Calculated properties

At the DFT (PBEsol) level, CoPtNi2 [R3m] shows a calculated Eg of 0.00 eV.
At the hybrid DFT (HSE06) level, Cd2MnO4 [Fmmm] shows a maximum site-projected spin moment of 2.849 μ_B.